DFT results

With rev-vdW-DF2, we obtain for the reaction Rh(acac)3* → Rh(CH3C(O)CHC(CH2)O)(acac)2* + H* on Rh(111) precovered with 7.6 H per nm² (1.57 nm² cell, acac: acetylacetonate) a C-H separation at the saddle point for the dissociating bond of 1.50 Å, a magnitude of the imaginary vibrational wavenumber at the saddle point, slab kept rigid of 884 cm⁻¹, a net Bader charge on the adsorbate in the activated complex of -0.66 e and a ΔZPE‡ (forward) of -0.14 eV.
Calculations on cleavage on the (101) plane of WSi2 [I4/mmm] (C11b structure, cut between atomic planes 0.98 Å apart, with Si outermost on both sides) with RPBE on rescaled r2SCAN geometries (remark: not checked against measurements) yield a relaxed work of separation W_sep in the 1×1 surface cell (both surfaces combined) of 3.91 J/m², an unrelaxed cleavage energy (total for both faces) of 4.17 J/m² and a rigid-block cohesive strength estimated at the separation of maximum traction in r2SCAN of 36.8 GPa.
Calculations on Te-doped polar orthorhombic Hf0.5Zr0.5O2 (Pca2₁) with Te on 6.25% of cation sites (σ = 0, Hf15Zr15Te2O64 SQS (one configuration), lowest path found for P reversal of 32 f.u., no constraint on the path) with r2SCAN+rVV10 (remark: not checked against measurements) yield a barrier height for polarization switching of 51.8 meV per formula unit.
Calculations on a surface Ni atom (bonded to 4 Si, and to C and Zn of the adsorbate; 0.2 Å above the adsorbate-free surface's top heavy atom) beside reacted ZnMe2 (split into CH3Zn (on Ni and Si) and CH3 (on Si)) on bare NiSi(010), in the setting Pnma, whose b is the shortest axis (coverage 0.89 per nm²) with RPBE ΔSCF on r2SCAN+rVV10 geometries (remark: its lab check passed, but had no case like this; the thin slab distorts; the surface is metastable, as it has a lower form; other products may be lower) yield a Ni 2p3/2 CLS relative to the substrate component of -0.76 eV.
Calculations on HfCu2P2 [P-3m1] (r2SCAN structure) with r2SCAN with spin–orbit coupling yield an average carrier speed at the Fermi level of 6.26 ×10⁵ m/s.
Calculations on a full inhibitor layer of (dimethylamino)trimethylsilane (bound by SiMe3(NMe2) → SiC4H12N* + CH3*) on bare noncrystalline Al2O3 (1.11 nm² slab cell, inhibitor loading 0.9 molecules/nm²) with r2SCAN+rVV10 (remark: one more molecule would fit; one patch of a glass that a learned potential made) yield a slab HOMO energy vs. vacuum of -5.12 eV and a LUMO energy of the slab relative to the vacuum level of -0.87 eV.
With r2SCAN+rVV10, we obtain for monoclinic HfO2 (P21/c) alloyed with Ti at 12.5% of the metal sites (-2% biaxial strain relative to the polar phase's (111) plane, lowest-energy orientation for this phase, one Hf28Ti4O64 SQS cell) (remark: not checked against measurements; the monoclinic phase is strongly distorted) a shortest pseudocubic lattice parameter of 4.991 Å, a pseudocubic lattice parameter bpc, with apc ≤ bpc ≤ cpc of 5.102 Å and a largest of the three pseudocubic cell lengths of 5.320 Å.
With harmonic transition-state theory on RPBE//rev-vdW-DF2, we obtain for the reaction SiHOH* → OH* + SiH* on Ru(10-15) (remark: the barrier may be far too high, as the path may not begin at the reactant's lowest pose) a base-10 logarithm of the forward reaction rate constant in s⁻¹ at 200 °C of 2.8, a base-10 logarithm of the forward reaction rate constant in s⁻¹ at 300 °C of 4.4, a base-10 logarithm of the forward reaction rate constant in s⁻¹ at 400 °C of 5.6 and a log10 kb (s⁻¹ per site, unit coverages) at 300 °C of -0.8.
With transition-state theory on r2SCAN+rVV10, we obtain for the reaction GaMe3 → C3H8Ga* + H* (by C-H scission, on the surface's metal atoms; GaMe3 = trimethylgallium) on clean (100) surface of TiN (in-plane cell area 1.16 nm², pressure of the gas 10 Pa) (remark: this method missed its lab check on sticking probabilities) a kB T² d ln k/dT for the reaction from the adsorbed state at 250 °C of 1.70 eV, a log10 of the forward prefactor in s⁻¹ at 250 °C, with the adsorbed state as the initial state of 12.8, a base-10 logarithm of the unimolecular rate constant from the adsorbed state in s⁻¹ at 250 °C of -3.6, a log10 of the back-reaction rate constant in s⁻¹ at 250 °C of 5.0 and a log10 of the reactive sticking probability at 250 °C of -8.3.
Calculations on an O atom (neighbours Ga at 2.05 Å (which has 6 O), In at 2.11 Å (6 O), In at 2.15 Å (3 O), In at 2.25 Å (5 O); 2.14 Å from the defect) at an O vacancy (charge 0; the missing O was bonded to 3 In and 1 Ga; nearest metals In at 1.7 Å, In at 2.2 Å, Ga at 2.2 Å, In at 2.3 Å and Ga at 3.5 Å) in a-InGaZnO4 with r2SCAN meta-GGA (remark: such values missed their lab check; a learned potential made the glass; it may ionize in a larger cell) yield a ¹⁷O QCC (C_Q) of 0.99 MHz and a η (EFG) of 0.30.
With HSE06 hybrid DFT, we obtain for F occupying the oxygen site in amorphous 5:1:6 In-Ga-Zn oxide (parent site O, CN = 4: Ga 1.87 Å, Zn 2.02 Å, Zn 2.10 Å, Zn 2.14 Å, Fermi level: CBM, references: ½F2, ½O2) (remark: a learned potential made the glass; not checked against measurements; one site in one model; may include the glass's own relaxation) a formation energy in charge state +1 of -1.41 eV and a formation energy in charge state -1 of 0.08 eV.
With RPBE//rev-vdW-DF2, we obtain for the reaction Al(CH3CH(CH2)CH3)(iPr-amd)* → Al(CH3CH(CH2)CH3)* + iPr-amd* on Al/Co-terminated CoAl(110) (iPr-amd: N,N'-diisopropylacetamidinate) (remark: this method puts whole depositions too far uphill) a reaction energy with each species adsorbed separately of 0.28 eV.